We ran v2-sregTM on monoclinic Al$_5$Ti(010) (C2/m) (17.1 Å thick layer) and found that its work function is 4.01 eV.
We ran PBEsol+DMFT on Y$_2$MnGa$_3$ (P6$_3$/mmc, hexagonal) and found that its largest lasting moment of a d shell in the paramagnet is 3.176 μB and its largest instantaneous moment of a d shell is 3.420 μB.
We ran HISS on monoclinic CuInS$_3$Sr(001) (P2$_1$/m) (8.1 Å thick layer) (remark: doubtful: it includes the strain energy of another functional's geometry) and found that its surface energy is 0.44 J/m2.
When TaW2S6 (Cm) is calculated with OFR2, the density of states within about 0.4 eV of the Fermi level is 0.288 states/eV per atom.
When tetragonal AgY$_5$(110) (P4/mmm) (5.0 Å thick layer) is calculated with HSEsol (remark: doubtful: it includes the strain energy of another functional's geometry), the surface energy is 0.93 J/m2.
When hexagonal Si$_2$W is calculated with MS0, the formation energy is -0.07 eV/atom. Experiment gives Si2W (I4/mmm) a formation enthalpy of -91.8 kJ/mol.
When tetragonal Cr$_8$W (I4/mmm) is calculated with TASK, the calculated band gap is 0.00 eV.
We ran N12-SX on cubic RuTa$_3$ (Pm$\bar{3}$n) and found that its density of states within about 0.4 eV of the Fermi level is 0.430 states/eV per atom.